Simulation summary

At the DFT-HSE06 level, a Si vacancy in alpha-quartz O2Si (charge -1, spin 1/2, about C1 symmetry, nucleus: O with 1 Si at 1.64 Å, with the most spin) (remark: this charge is never the stable one) shows a ¹⁷O hyperfine coupling (A_xx + A_yy + A_zz)/3 of -39.3 MHz, a ¹⁷O dipolar hyperfine coupling T (A∥ = a_iso + 2T) of -132 MHz, a ¹⁷O quadrupolar coupling constant C_Q of -14.9 MHz, an electric field gradient asymmetry parameter of 0.46, a site spin magnetisation (Voronoi-cell integration) of 0.895 electrons and a site-projected net spin of s character (PAW sphere) of 0.011 electrons.